{"compound": "AlGa2MgCa", "space_group": "I-4m2, No. 119", "method": "PBEsol", "incompressibility [GPa]": 57}
{"compound": "BiHgBaNa", "space_group": "F-43m, No. 216", "system": "+1.5% equibiaxial strain in (111), other strain components zero", "method": "QSGW", "calculated E_gap [eV]": 1.28}